Computed values

PET-OMat-S (machine-learned potential) run on Al6Ni5 in Immm finished: G_Hill = 70.89 GPa, E_VRH = 182.2 GPa, Poisson's ratio νH in the Hill approximation = 0.285, longitudinal wave speed cL in a polycrystal = 6.625 km/s, transverse wave speed cT in a polycrystalline solid = 3.633 km/s, Debye temperature derived from elastic moduli = 515.5 K
PET-OMat-S (machine-learned potential) run on Hf2Mn in C2/m finished: G_Hill = 41.72 GPa, E_VRH = 112.4 GPa, Poisson's ratio νH in the Hill approximation = 0.347, longitudinal wave speed cL in a polycrystal = 3.772 km/s, transverse wave speed cT in a polycrystalline solid = 1.827 km/s, Debye temperature derived from elastic moduli = 232.2 K
LDA run on AgH2OCl in Pmma finished: G_Hill = 7.32 GPa, E_VRH = 20.92 GPa, Poisson's ratio νH in the Hill approximation = 0.429, longitudinal wave speed cL in a polycrystal = 3.705 km/s, transverse wave speed cT in a polycrystalline solid = 1.305 km/s
SevenNet-0 (machine-learned potential) run on B2CaO6Y in R-3 finished: G_Hill = 29.60 GPa, E_VRH = 79.47 GPa, elastic stiffness c11 = 147.4 GPa, elastic stiffness c12 = 74.71 GPa, elastic stiffness c13 = 62.82 GPa, elastic stiffness c33 = 91.15 GPa